{"compound": "cyclo[C(CH(CH3)2)CH(O)CHC(CH2)CHCH]/Ru(0001) adsorption system", "method": "RPBE//rev-vdW-DF2", "remark": "the same calculation in rev-vdW-DF2 missed its lab check", "formation energy (against CH4(g), H2O(g) and H2(g)) [eV]": 11.04}
{"compound": "nitrogen-on-oxygen substitutional defect in InGaZnO4 (amorphous, 3 K/ps cooling)", "system": "at E_F = E_CBM, against ½N2 and ½O2", "method": "DD-PBE0", "remark": "a learned potential made the glass; not checked against measurements, and a related check on crystals missed; a single hole may be bound too weakly", "standard deviation over sites of the formation energy (charge 0) [eV]": 0.21}
{"compound": "Ru at the Rh(111)/TiN(111) coincidence interface with Ti-terminated TiN", "system": "solute on the most compressed Rh site, one per 1.00 nm², 16:13 cell match, 13.9° rotation, TiN strain -0.4% and -0.4%", "method": "r²SCAN", "remark": "not checked against measurements; an idealized interface, with no sites tried inside the TiN", "segregation energy from a substitutional site in bulk Rh (negative if bound) [eV]": 0.10}
{"compound": "wurtzite GaN", "space_group": "P63mc", "system": "interstitial Pt, net spin 1 μB at charge +1 and 0 μB at charge 0", "method": "r²SCAN + one-dimensional multiphonon theory with HSE06 coupling", "remark": "other routes probably dominate; depends on where the coupling is taken; such values missed their lab check badly, and real capture can be far faster", "direct multiphonon capture cross-section at 300 K (electron capture at charge +1) [cm²]": 1.4e-22}
{"compound": "methylated a-SiO2 representing SiOCH, with surface densities of 2.8 nm⁻² for Si-CH3 and 1.4 nm⁻² for OH", "system": "reaction O-H* + SiMe2(NMe2)2 → O-SiMe2(NMe2)* + HNMe2 (SiMe2(NMe2)2 = bis(dimethylamino)dimethylsilane), 10 Pa gas pressure, 1.45 nm² cell", "method": "transition-state theory on rev-vdW-DF2//r²SCAN+rVV10", "remark": "this method missed its lab check on sticking probabilities; one patch of a glass that a learned potential made; the slab may have a lower form", "Arrhenius activation energy of the reaction from the adsorbed state (250 °C) [eV]": 0.64, "log10 of the rate constant of the reaction from the adsorbed state in s⁻¹ (250 °C)": 4.9, "log10 of the reverse rate constant in s⁻¹ (250 °C)": 0.1, "log10 of the reaction probability per collision (250 °C)": -5.9}
{"compound": "monoclinic HfO2", "space_group": "P21/c", "system": "Ta on Hf's site, charge +1, no free-carrier scattering, 1e20 defects/cm³", "method": "HSE06 (partly with r²SCAN force constants) + T-matrix and Boltzmann transport", "remark": "the same calculation in r2SCAN missed its lab check on dopants that give free carriers; the defect's scattering is probably a little low; the change in the bonds probably reaches beyond the atoms calculated; the host's anharmonic force constants fit less well than usual", "mean phonon-defect scattering rate from the force-constant change alone (1.5 THz) [ns⁻¹]": 0.18, "mean phonon-defect scattering rate from the force-constant change alone (2 THz) [ns⁻¹]": 0.67, "mean phonon-defect scattering rate from the force-constant change alone (3 THz) [ns⁻¹]": 4.9, "mean phonon-defect scattering rate from the force-constant change alone (4 THz) [ns⁻¹]": 11, "mean phonon-defect scattering rate from the force-constant change alone (6 THz) [ns⁻¹]": 15, "mean phonon-defect scattering rate from the force-constant change alone (8 THz) [ns⁻¹]": 32}
{"compound": "AlClF2 adsorbed on NiAl(110) exposing both Al and Ni atoms", "method": "detailed balance with unit sticking on r²SCAN+rVV10//rev-vdW-DF2", "remark": "the same calculation in rev-vdW-DF2 missed its lab check on binding energies", "log10 of the desorption rate constant in s⁻¹ (200 °C)": -5.3, "log10 of the desorption rate constant in s⁻¹ (300 °C)": -1.4, "log10 of the desorption rate constant in s⁻¹ (400 °C)": 1.3}
{"compound": "clean α-Al2O3(0001) surface", "system": "N atom (bonded to 2 C and W, and to Al of the surface; one of 2 alike) of intact adsorbed W(NtBu)2(NMe2)2, surface coverage 0.73 nm⁻²", "method": "PBEsol ΔSCF on r²SCAN+rVV10 geometries", "remark": "its lab check passed, but had no case like this", "core-level N 1s binding energy (from the vacuum level of the adsorbate-free surface, calibrated to one measured line) [eV]": 404.22}
{"compound": "Si(111) with chlorine termination", "system": "reaction AsH3(g) + Cl* → AsH2* + HCl(g) (exchange with a surface group; the two bonds swap partners) at a surface Si atom, 1.15 nm² surface cell", "method": "transition-state theory on HSE06-D3(BJ)//r²SCAN+rVV10 with a CCSD(T) cluster correction", "remark": "not checked against measurements", "log10 of the rate of crossing the barrier in s⁻¹ (from the gas at 1 Torr, per free site, 400 °C)": -16.8, "log10 of the rate of crossing the barrier in s⁻¹ (from the gas at 1 Torr, per free site, 600 °C)": -12.4, "log10 of the rate of crossing the barrier in s⁻¹ (from the gas at 1 Torr, per free site, 800 °C)": -9.6, "log10 of the rate of crossing the barrier in s⁻¹ (from the gas at 1 Torr, per free site, 1000 °C)": -7.7}
{"compound": "clean tungsten (110) surface", "system": "reaction MoOF4 → MoF4* + O*, 10 Pa gas pressure, 1.13 nm² cell", "method": "transition-state theory on rev-vdW-DF2//r²SCAN+rVV10", "remark": "this method missed its lab check on sticking probabilities; a higher saddle may lie on the way; a structure isn't fully relaxed", "log10 of the reverse rate constant in s⁻¹ (250 °C)": 4.5}
{"compound": "gaseous IrH(SiH3)Cl3", "method": "ωB97M-V//ωB97X-D3(BJ)", "remark": "a ground state's spin is unsure; a species has a lower, rearranged form", "ground-state spin multiplicity": 1}
{"compound": "wurtzite-structure Al0.75Sc0.25N with 16.7% of its cation sites occupied by Y", "system": "-3% biaxially strained (0001) film, disorder represented by a single Al28Sc12Y8N48 SQS, concerted polarization flip through the flat-layered hexagonal structure", "method": "HSE06 on r²SCAN+rVV10 geometries", "remark": "not checked against measurements", "switching barrier [meV per formula unit]": 420.8}
{"compound": "the Mo adatom on bcc Mo(211)", "system": "in a larger cell of 165 sites, ideal cut", "method": "RPBE", "remark": "the same calculation in r2SCAN missed its lab check", "migration barrier (along [-111]) [eV]": 0.64, "migration barrier (across [-111]) [eV]": 1.16}
{"compound": "NbTe4", "space_group": "P4/mcc", "system": "r2SCAN structure", "method": "r²SCAN + Boltzmann transport with a constant relaxation time", "remark": "this method missed its lab check on Hall coefficients for a constant mean free path; without dispersion, so weakly bound layers or chains may lie too far apart; so anisotropic that a polycrystal's value can lie far from the mean", "ordinary weak-field Hall coefficient at 295 K (negative if electron-like) (field along a) [×10⁻¹⁰ m³/C]": -7.01, "ordinary weak-field Hall coefficient at 295 K (negative if electron-like) (field along c) [×10⁻¹⁰ m³/C]": -42.6, "ordinary weak-field Hall coefficient at 295 K (negative if electron-like) (averaged over directions) [×10⁻¹⁰ m³/C]": -18.9}
{"compound": "oxygen-vacancy–hydrogen complex near the interface of an amorphous HfO2 film on amorphous In2O3", "system": "1.0 Å from interface 1 on the amorphous HfO2 side", "method": "HISS", "remark": "one site in one model; not checked against measurements", "binding energy (positive if bound) relative to a free H atom (charge +1 before and after) [eV]": 3.27}
{"compound": "loss of OH from As(OH)2 to give As(OH) in the gas phase", "method": "CCSD(T)//ωB97X-D3(BJ)", "remark": "not checked against measurements", "bond dissociation energy at 0 K [eV]": 3.52}
{"compound": "free-standing ZrO2 slab (parent phase: monoclinic P21/c, orientation: (011), cation layers: 6)", "system": "uncovered surfaces", "method": "r²SCAN+rVV10", "remark": "not checked against measurements", "mean cation Bader charge in cation layer 1 (counted from the surface, mean of both faces) [e]": 2.60, "mean cation Bader charge in cation layer 2 (counted from the surface, mean of both faces) [e]": 2.66, "mean cation Bader charge in cation layer 3 (counted from the surface, mean of both faces) [e]": 2.67}
{"compound": "adsorbate-free Cu(111)", "system": "O atom (bonded to O, and to 2 Cu of the surface; one of 2 alike) of intact adsorbed O3, surface coverage 1.14 nm⁻²", "method": "PBEsol ΔSCF on r²SCAN+rVV10 geometries", "remark": "at best metastable, as a reacted form is lower", "core-level O 1s binding energy (from the Fermi level, calibrated to one measured line) [eV]": 530.96}
{"compound": "β-Si3N4", "system": "P dopant on a Si site, charge 0, spin 1/2, about C1 symmetry, nucleus: P with 4 N at 1.67 to 1.81 Å, part of the defect and with the most spin", "method": "HSE", "remark": "this charge is never the stable one", "net spin on the atom (in its Voronoi cell) [electrons]": 0.380, "net s spin on the atom (in its PAW sphere) [electrons]": 0.034, "net p spin on the atom (in its PAW sphere) [electrons]": 0.150, "net d spin on the atom (in its PAW sphere) [electrons]": 0.072}
{"compound": "intermetallic PdAl (110) surface", "space_group": "#198", "system": "outer planes as cut: Pd/AlPd/Al/Al at depths of 0.0/0.7/1.4/1.8 Å", "method": "rev-vdW-DF2", "remark": "not checked against measurements", "work function [eV]": 4.77}
{"compound": "amorphous In-Ga-Zn oxide (In:Ga:Zn = 10:1:1)", "system": "Zn atom (bonded to 4 O; 3.51 Å from the defect) at an O vacancy holding one H (charge -1; as H on metal; the missing O was bonded to 4 In; nearest metals In at 2.2 Å, In at 2.4 Å, In at 2.5 Å, In at 2.6 Å and In at 2.6 Å)", "method": "r²SCAN", "remark": "not checked against measurements; a learned potential made the glass; it may ionize in a larger cell; metals trap two of the electrons, and in HSE06 such forms are almost never as stable as charge +1; without the cell's charged background, about 0.2 eV higher per unit of positive charge; with the core hole its sign may differ", "initial-state Zn 1s binding-energy shift (relative to its element's mean in the defect-free film) [eV]": 0.35, "initial-state Zn 1s binding-energy shift (relative to the same atom without the defect) [eV]": 0.07}
{"compound": "Si(001)/SiO2 system", "system": "Si dangling bond (backed by three Si, a model of the Pb1 centre) with N in place of the Si near the interface, 0.7 Å on the silicon side of interface no. 2", "method": "TASK", "remark": "one site in one model; one charge is only metastable; the same calculation in HSE06 missed its lab check", "transition level above valence band of Si (0/-2) [eV]": 1.47}
{"compound": "CSL Σ=3 asymmetric tilt boundary in fcc Ir, with (11-1) of one grain facing (-1-15) of the other and a common [1-10] tilt axis", "method": "r²SCAN", "remark": "this method missed its lab check", "grain boundary energy [J/m²]": 1.529, "excess volume per area [Å]": 0.29}
{"compound": "neutral Mg atom interacting with a neutral S atom in vacuum", "system": "lowest state found, referenced to the free atoms", "method": "scalar-relativistic PBE0", "remark": "not checked against measurements", "interaction energy (0.9 Å apart) [eV]": 72.90, "interaction energy (1 Å apart) [eV]": 49.47, "interaction energy (1.1 Å apart) [eV]": 34.27, "interaction energy (1.2 Å apart) [eV]": 23.66, "interaction energy (1.3 Å apart) [eV]": 15.83, "interaction energy (1.4 Å apart) [eV]": 9.960}
{"compound": "gaseous MoBr(CO)2", "system": "name: bromodicarbonylmolybdenum", "method": "PBE0-D3(BJ)//ωB97X-D3(BJ)", "remark": "not checked against measurements; a ground state's spin is unsure", "vertical ionization energy [eV]": 8.44, "adiabatic ionization energy [eV]": 7.84, "vertical electron affinity [eV]": 2.10, "adiabatic electron affinity [eV]": 2.50}
{"compound": "dissociation of adsorbed MoO(NH2)Cl2 into adsorbed MoO(NH)Cl2 and H on Mo/N-terminated β-Mo2N(001)", "method": "harmonic transition-state theory on rev-vdW-DF2", "remark": "this method missed its lab check on barriers", "log10 of the forward rate constant in s⁻¹ (200 °C)": 0.5, "log10 of the forward rate constant in s⁻¹ (300 °C)": 2.7, "log10 of the forward rate constant in s⁻¹ (400 °C)": 4.3, "log10 of the backward rate constant in s⁻¹ (300 °C, per site at unit coverages)": 1.9}
{"compound": "β-SiC", "system": "B dopant on a C site, 3C polytype, charge 0, spin 1/2, about C1 symmetry, nucleus: C with 4 Si at 1.88 to 1.90 Å, 3.12 Å from the atom with the most spin", "method": "HSE", "isotropic ¹³C hyperfine coupling a [MHz]": 12.6, "axial ¹³C hyperfine coupling b (A∥ = a + 2b) [MHz]": 6.61, "net spin on the atom (in its Voronoi cell) [electrons]": 0.060, "net s spin on the atom (in its PAW sphere) [electrons]": 0.003, "net p spin on the atom (in its PAW sphere) [electrons]": 0.035}
{"compound": "wurtzite-type CoO(0001) surface with a bridging OH coverage of 5.7 nm⁻² (model of the native oxide of Co)", "system": "reaction O-H* + MoO2Cl2 → O-MoO2Cl* + HCl at a full inhibitor layer of acetic acid (bound by AcOH + OH* → C2H3O2* + H2O; 5.7 per nm²), less one molecule per cell,, 1.40 nm² surface unit cell", "method": "HSE06-D3(BJ)//r²SCAN+rVV10", "remark": "not checked against measurements; a higher saddle may lie on the way", "transition-state energy (relative to the separated reactants) [eV]": -0.94, "activation barrier (from the adsorbed state) [eV]": 0.83, "shift of the transition-state energy by the inhibitor (inhibited less uninhibited surface, each at its best site) [eV]": 0.58}
{"compound": "gas-phase reaction Nb(CH3O)5 → Nb(CH3O)4 + CH3O", "method": "ωB97M(2)//PBE0-D3(BJ)", "remark": "not checked against measurements", "reaction enthalpy at 298 K [kJ/mol]": 385.5}
{"compound": "Hf0.5Zr0.5O2:Gd (Pca2₁, 6.25% cation-site substitution, 1.56% of O sites vacant for charge balance)", "system": "(001) film, +1% biaxial strain, Hf15Zr15Gd2O63 SQS cell, homogeneous polarization switching with polar and spacer layers interchanged", "method": "r²SCAN+rVV10", "remark": "4f levels left out", "volume per cation site (at the transition state) [Å³]": 34.70, "computed band gap (at the transition state) [eV]": 3.79}